Simulation summary

PBEsol+DMFT at 600 K with a fixed double counting, paramagnetic gives Mn2ZnC (space group R-3m) a band gap of the paramagnetic state from DMFT of 0.0 eV, an instantaneous local moment (DFT+DMFT) of 2.58 μ_B and a long-time μ_loc (DMFT) of 1.90 μ_B.
PBEsol+DMFT at 600 K with J = 0.95 eV and a fixed double counting, paramagnetic predicts that Fe8Si (space group R-3) (j: 0.95, double counting: fixed, bands: pbesol, kelvin: 600) has a band gap of the paramagnetic state from DMFT of 0.0 eV, a DMFT long-time local moment along one axis in the paramagnetic state, maximum over sites of 1.97 μ_B and a largest equal-time local moment ⟨m_z²⟩^(1/2) from dynamical mean-field theory (DMFT) of 2.45 μ_B.